Crystal & Symmetry & System & Method & Remark & Result \\
\hline
wurtzite aluminium nitride & P6$_{3}$mc & Si substituting for Al adjacent to Zr substituting for Al, charge +1, spin 1/2, about C1 symmetry, nucleus: Al with 4 N at 1.88 to 1.90 Å, 3.28 Å from the atom with the most spin & DD-PBE0 on HSE06 geometries & - & ²⁷Al nuclear quadrupole coupling constant (NQCC) -1.79 MHz; spin-up minus spin-down electron count in the atom's Voronoi cell 0.009 electrons \\
θ-Al2O3 & C2/m & Hf on Al's site next to Si on Al's site, charge -1, spin 1/2, on the Al site with 4 O at a mean 1.77 Å and the Al site with 6 O at a mean 1.93 Å, about Cs symmetry, nucleus: Al with 4 O at 1.76 to 1.81 Å, 2.98 Å from the atom with the most spin, mean of 2 alike & DD-PBE0 on HSE06 geometries & - & ²⁷Al nuclear quadrupole coupling constant (NQCC) -5.58 MHz; spin-up minus spin-down electron count in the atom's Voronoi cell 0.162 electrons \\
tetragonal zirconium orthosilicate (ZrSiO$_{4}$) & I4$_{1}$/amd & Al substituting for Si adjacent to the H interstitial, charge +1, spin 1/2, about C1 symmetry, nucleus: Al with 4 O at 1.68 to 1.81 Å, part of the defect, 1.81 Å from the atom with the most spin & r2SCAN on HSE06 geometries & - & ²⁷Al nuclear quadrupole coupling constant (NQCC) -17.6 MHz; spin-up minus spin-down electron count in the atom's Voronoi cell -0.005 electrons \\
HfZrO4 & Pc & Al on Zr's site next to C on O's site, polar orthorhombic phase, Hf and Zr in alternate (001) planes, charge 0, spin 1/2, on the O site with 1 Hf and 2 Zr at a mean 2.11 Å, about C1 symmetry, nucleus: Al with 3 O at 1.77 to 1.85 Å and 1 C at 1.94 Å, part of the defect, 1.94 Å from the atom with the most spin & DD-PBE0 on HSE06 geometries & - & ²⁷Al nuclear quadrupole coupling constant (NQCC) -18.9 MHz; spin-up minus spin-down electron count in the atom's Voronoi cell 0.013 electrons \\
alpha-quartz silicon dioxide & P3$_{2}$21 & Al substituting for Si adjacent to S substituting for O, charge 0, spin 1/2, about C1 symmetry, nucleus: Al with 3 O at 1.69 to 1.71 Å and 1 S at 2.33 Å, part of the defect, 2.33 Å from the atom with the most spin & r2SCAN on HSE06 geometries & - & ²⁷Al nuclear quadrupole coupling constant (NQCC) 19.0 MHz; spin-up minus spin-down electron count in the atom's Voronoi cell -0.008 electrons \\
diamond-cubic germanium & Fd$\bar{3}$m & Al at a substitutional site adjacent to S at a substitutional site, at the measured lattice, charge 0, spin 1/2, about C3v symmetry, nucleus: Al with 1 S at 2.41 Å and 3 Ge at 2.46 Å, part of the defect, 3.95 Å from the atom with the most spin & HSE06 & the cell is far too small for this state; sensitive to the k-mesh & ²⁷Al nuclear quadrupole coupling constant (NQCC) 12.5 MHz; quadrupolar asymmetry parameter η$_{Q}$ 0.00; spin-up minus spin-down electron count in the atom's Voronoi cell 0.015 electrons; p contribution to the site's PAW-sphere spin magnetisation 0.003 electrons \\